Calculated properties

| Crystal | Space group | Case | Method | Remark | Result |
|---|---|---|---|---|---|
| 1T-VSe$_2$ | - | - | BEEF-vdW | - | density of states within about 0.4 eV of the Fermi level 0.702 states/eV per atom; spin polarisation near the Fermi level 37.34 %; largest spin moment on one atom 0.941 μB |
| NbWMoC$_3$ | Cm | - | r2SCAN+SOC | - | volume 11 Å³/atom |
| La2Y2PSbBi2 | P2/m | - | r2SCAN | - | density 6.753 g/cm³; mean distance to the nearest neighbour 3.105 Å; lattice constant a 7.763 Å; lattice constant b 4.437 Å; lattice constant c 7.783 Å; β of the conventional cell 109.7 ° |
| BSi$_2$P | I$\bar{4}$2d | - | r2SCAN | - | bulk modulus 126 GPa |
| KSnFI$_2$ | P2$_1$/m | - | r2SCAN+D3(BJ) | without LO-TO splitting | top optical phonon 409 cm-1 |
| ordered SnS$_{1.75}$Se$_{0.25}$ | R3m | - | SCAN | - | mean electron mass 0.41 m_e |
| Ta5C2Ge2Sn | R3m | - | optB88-vdW | - | density of states within about 0.2 eV of the Fermi level 0.715 states/eV per atom |
| ZrNiCuSi$_2$ | I$\bar{4}$m2 | +2.4% strain along [100], no Poisson relaxation | r2SCAN+rVV10 | - | density of states within about 0.2 eV of the Fermi level 0.266 states/eV per atom |
| SnPbHgO2Cl2 | Cm | - | RPA@r2SCAN | doubtful: the cell and its end members may not have kept one structure | energy of mixing from Pb2HgO2Cl2 and Sn2HgO2Cl2 in the C2/m structure -7.953 meV/atom |
| Sc$_4$InGaN$_2$ | P$\bar{6}$m2 | - | PBEsol | - | energy of formation -1.3 eV/atom |
| Hf$_2$CS | R3m | - | PET-OMat-S (machine-learned potential) | - | bulk modulus 176 GPa |
| Au$_3$InSnBi | R3 | shear strain of +3.6% between the [11$\bar{2}$0] and [1$\bar{1}$00] directions | r2SCAN | without LO-TO splitting | top optical phonon 147 cm-1 |
| MgPbCdZnTe$_4$ | P2/m | - | r2SCAN | - | lowest optical phonon at the zone centre (negative if imaginary) -65.94 cm⁻¹ |
| CaLaSe$_2$ | P4/mmm | - | PBEsol | - | bulk modulus 65 GPa |
| Zr$_3$Ag | Pm$\bar{3}$n | in the unit cell of Zr$_3$Zn | HSE06 | - | calculated band gap 0.0 eV |
| Sr$_2$SnAgN | P4/mmm | - | mBEEF | - | density of states within about 0.2 eV of the Fermi level 0.533 states/eV per atom |
| CsRbCaF$_4$ | I4mm | - | r2SCAN | - | lowest optical phonon at the zone centre (negative if imaginary) 51.10 cm⁻¹; mean electronic relative permittivity 2.134; long-wavelength refractive index (mean over directions) 1.461; birefringence (extraordinary less ordinary index) 0.004 |
| Zr$_3$Cu$_2$ | I4/mmm | - | HSE06 | without LO-TO splitting | top optical phonon 221 cm-1 |
| CsRbHgGeSe$_4$ | I222 | - | HSE06 | - | calculated band gap 2.6 eV |
| Au$_2$Si | Cmcm | - | r2SCAN | - | energy of formation 0.1 eV/atom |
| HfZrVN3 | P3m1 | - | HSEsol | not the ground state; doubtful | density of states within about 0.2 eV of the Fermi level 0.400 states/eV per atom |
| Cu$_2$CdSnSe$_3$Te | Cm | -1.5% (010) biaxial strain | PBEsol | - | volume 25 Å³/atom |
| güggenite (MgCu$_2$O$_3$) | - | - | PBEsol | doubtful: a missing or small moment may come from starting with too little spin, or none | density of states within about 0.4 eV of the Fermi level 0.352 states/eV per atom |
| InHfSb | P4/nmm | - | r2SCAN | - | volume 24 Å³/atom |